## non-crystalline Ga-Zn oxide of metal composition Ga:Zn = 1:2, O atom (bonded to 2 Ga and 1 Zn at 1.86 to 1.94 Å), melt-quench model no. 6, without defects
HSE06 on r²SCAN geometries results
remark: such values missed their lab check; a learned potential made the glass
¹⁷O quadrupole coupling constant (C_Q): 5.10 MHz

## non-crystalline In-Ga oxide of metal composition In:Ga = 1:2, O atom (bonded to 1 In and 3 Ga; to 1 In and 2 Ga without the defect; 2.65 Å from the defect) at an O vacancy (charge +2; the missing O was bonded to 3 Ga; nearest metals Ga at 1.8 Å, Ga at 2.1 Å, Ga at 2.8 Å, In at 3.1 Å and Ga at 3.5 Å)
LAK on r²SCAN geometries results
remark: such values missed their lab check; a learned potential made the glass; the sign means little, as η is near 1
¹⁷O quadrupole coupling constant (C_Q): -1.78 MHz

## non-crystalline Ga-Zn oxide of metal composition Ga:Zn = 1:1, O atom (bonded to 2 Ga and 1 Zn at 1.80 to 1.96 Å), melt-quench model no. 8, without defects
HSE06 on r²SCAN geometries results
remark: such values missed their lab check; a learned potential made the glass
¹⁷O quadrupole coupling constant (C_Q): 3.96 MHz

## amorphous In-Ga-Zn-O (In:Ga:Zn = 4:1:1), O atom (bonded to 4 In; 3.16 Å from the defect) at an O vacancy holding one H (charge +1; as H on metal; the missing O was bonded to 3 In; nearest metals In at 2.1 Å, In at 2.2 Å, In at 2.2 Å, In at 3.0 Å and In at 3.5 Å)
HSE06 on r²SCAN geometries results
remark: such values missed their lab check; a learned potential made the glass
¹⁷O quadrupole coupling constant (C_Q): 1.56 MHz

## non-crystalline Ga-Zn oxide of metal composition Ga:Zn = 2:1, O atom (bonded to 3 Ga; 3.03 Å from the defect) at interstitial H (charge -1; as a hydroxyl; nearest metals Ga at 2.4 Å, Zn at 2.5 Å, Zn at 2.6 Å, Zn at 2.6 Å and Ga at 2.7 Å)
HSE06 on r²SCAN geometries results
remark: such values missed their lab check; a learned potential made the glass; metals trap two of the electrons; includes a lasting rearrangement of the glass
¹⁷O quadrupole coupling constant (C_Q): 5.93 MHz

## amorphous In-Ga-Zn-O (In:Ga:Zn = 5:1:6), O atom (bonded to 3 In and 1 Ga at 1.87 to 2.39 Å), melt-quench model no. 7, without defects
r2SCAN results
remark: such values missed their lab check; a learned potential made the glass
¹⁷O quadrupole coupling constant (C_Q): 2.73 MHz
EFG asymmetry parameter η: 0.76

## amorphous In-Ga-Zn-O (In:Ga:Zn = 2:1:1), O atom (bonded to 3 In and 1 Ga; 2.65 Å from the defect) at an O vacancy holding two H (charge +2; as one H on metal and a hydroxyl; the missing O was bonded to 1 In, 2 Ga and 1 Zn; nearest metals Ga at 1.7 Å, Zn at 2.0 Å, In at 2.2 Å, Ga at 2.9 Å and In at 3.8 Å)
LAK on r²SCAN geometries results
remark: such values missed their lab check; a learned potential made the glass
¹⁷O quadrupole coupling constant (C_Q): 1.71 MHz

## amorphous In-Ga-Zn-O (In:Ga:Zn = 1:4:1), O atom (bonded to 2 Ga and 1 Zn; to 2 Ga without the defect; 3.54 Å from the defect) at interstitial H (charge -1; as a hydroxyl; nearest metals Ga at 2.3 Å, Ga at 2.5 Å, Ga at 2.5 Å, Ga at 2.9 Å and In at 3.3 Å)
r2SCAN results
remark: such values missed their lab check; a learned potential made the glass; metals trap two of the electrons, and in HSE06 such forms are almost never as stable as charge +1; includes a lasting rearrangement of the glass
¹⁷O quadrupole coupling constant (C_Q): 5.19 MHz
EFG asymmetry parameter η: 0.54